Formula	Space group	Case	Functional	Remark	Energy of formation [eV]
Pd3S4	Fd-3m, #227	neutral native palladium interstitial, 56-atom cell, S-rich	rMS-RPBEl	doubtful: it includes the strain energy of another functional's geometry	1.23
ordered CaIn0.5Ga0.5N	P4mm, #99	neutral antisite gallium on the nitrogen sublattice (next to 1 Ga), 24-atom cell, from the pure elements	PBEsol	doubtful	4.05
InGa5PAs5	Pm, #6	neutral gallium monovacancy (site 2 of 5), 24-atom cell, from the pure elements	rev-vdW-DF2	doubtful: it includes the strain energy of another functional's geometry	2.66
YRhAuAg	Pmmm, #47	neutral rhodium monovacancy, 32-atom cell, from the pure elements	r2SCAN	-	1.54
TaAl2	Pnma	neutral O interstitial, 24-atom cell, Ta-rich	HSE06	doubtful: it includes the strain energy of another functional's geometry	-1.95
Si4CGe3	C2, #5	neutral interstitial copper atom, 64-atom cell, from the pure elements	r2SCAN+SOC	doubtful: it includes the strain energy of another functional's geometry	1.77
Cd2HgSe3	R3, #146	neutral cadmium monovacancy (site 2 of 2), 24-atom cell, from the pure elements	LDA	doubtful: it includes the strain energy of another functional's geometry	3.32
Ga2AlP3	Cc, #9	neutral aluminum monovacancy, 48-atom cell, from the pure elements	SevenNet-0 (machine-learned potential)	-	3.27
Mg2RhAu	Fm-3m, #225	neutral antisite rhodium on the magnesium sublattice, 32-atom cell, from the pure elements	r2SCAN	-	1.80
ordered SnS1.25Te0.75	P3m1, #156	neutral tin monovacancy (site 1 of 4), 36-atom cell, from the pure elements	LDA	doubtful: it includes the strain energy of another functional's geometry	4.34
NbMo11Al4	I-42m, #121	neutral antisite niobium on the molybdenum sublattice (site 3 of 3), 32-atom cell, from the pure elements	r2SCAN	-	-0.14
HfPdNiAl	P-6m2, #187	neutral antisite aluminum on the palladium sublattice, 32-atom cell, from the pure elements	PET-OMat-S (machine-learned potential)	-	0.91
CuTi2O5	C2/c, #15	neutral copper monovacancy, 32-atom cell, from the pure elements	r2SCAN+rVV10	doubtful: it includes the strain energy of another functional's geometry	2.93
Nb14WRh	Cmmm	neutral He interstitial, 32-atom cell, from the pure elements	r2SCAN	-	3.25
ordered SnS1.5Se0.25Te0.25	R3m, #160	neutral native tellurium interstitial, 24-atom cell, from the pure elements	optB88-vdW	doubtful	0.84
CaLaCuSe2Te	Cmcm, #63	neutral calcium monovacancy, 36-atom cell, from the pure elements	LDA	doubtful: it includes the strain energy of another functional's geometry	4.73
AgGeAsO5	C2/c, #15	neutral oxygen monovacancy (site 2 of 3), 32-atom cell, from the pure elements	LDA	doubtful: it includes the strain energy of another functional's geometry	2.00
MgRh6SiAs3	P-6m2	neutral Mg-on-As antisite, 33-atom cell, from the pure elements	PET-MAD-S 1.6 (machine-learned potential)	-	1.15
Ga3Al4P7	R3	neutral P vacancy (next to 2 Al and 2 Ga), 28-atom cell, from the pure elements	LDA	doubtful: it includes the strain energy of another functional's geometry	4.18
SnSi6	C2/m	neutral H interstitial, 42-atom cell, Si-rich	r2SCAN+SOC	doubtful: it includes the strain energy of another functional's geometry	1.59
InGa2Al3P6	P-4m2	neutral Ga-on-Al antisite (site 1 of 2), 24-atom cell, from the pure elements	r2SCAN+D3(BJ)-ATM	-	0.42
ordered Hf0.6Ti0.4S0.8Se1.2	-	neutral antisite hafnium on the titanium sublattice (next to 4 S and 2 Se) in a sheet, 30-atom cell, from the pure elements	r2SCAN	-	-0.90
VTiCN	R3m, #160	neutral carbon monovacancy (next to 6 V), 32-atom cell, from the pure elements	PBEsol	-	-0.27
MoCr2	Fd-3m	neutral Mo vacancy, 24-atom cell, Mo-rich	SCAN	doubtful: it includes the strain energy of another functional's geometry	3.37
ordered GaP0.25As0.5Sb0.25	Pm, #6	neutral gallium monovacancy (next to 3 As and 1 Sb), 32-atom cell, from the pure elements	optPBE-vdW	doubtful: it includes the strain energy of another functional's geometry	1.49
In12GaSn3	P4/mmm, #123	neutral indium monovacancy (site 1 of 5), 32-atom cell, from the pure elements	mBEEF	doubtful: it includes the strain energy of another functional's geometry	0.13
Zr3IrCoNiAl3	P3, #143	neutral antisite iridium on the zirconium sublattice, 27-atom cell, from the pure elements	r2SCAN+SOC	doubtful: it includes the strain energy of another functional's geometry	1.55
Sn3Ge4Si5	Cm, #8	neutral silicon monovacancy (next to 1 Ge and 3 Sn), 24-atom cell, from the pure elements	PET-OMAD-S (machine-learned potential)	-	1.12
MgPt3O8	R-3m, #166	neutral antisite platinum on the magnesium sublattice, 48-atom cell, from the pure elements	optPBE-vdW	doubtful: it includes the strain energy of another functional's geometry	3.87
Sc2Ga5Al	Pbam	neutral Sc vacancy, 32-atom cell, from the pure elements	PBEsol	doubtful	2.28
HfZrTiPd4As4	P1, #1	neutral native zirconium interstitial, 33-atom cell, from the pure elements	PBEsol	-	-1.78
BaBiBO4	P-1, #2	neutral oxygen monovacancy (site 1 of 3), 28-atom cell, from the pure elements	TM	doubtful: it includes the strain energy of another functional's geometry	5.62